Calculated properties

| Compound | Case | Functional | Mean bond length from La to F [Å] | Mean bond length from La to water [Å] | Number of hydrogen bonds donated to the outer waters | Number of hydrogen bonds accepted from the outer waters |
|---|---|---|---|---|---|---|
| aqueous [LaF5(H2O)]²⁻ | octahedral, singlet | B3LYP-D4/C-PCM with 12 explicit outer waters | 2.397 | 2.741 | 2 | 9 |